{"compound": "rhombohedral Zn2TiGeO6", "space_group": "#146", "method": "DFT (LDA)", "remark": "doubtful: it includes the strain energy of another functional's geometry", "energy of mixing from ZnTiO3 and ZnGeO3 in the R3c structure [meV/atom]": -7.106}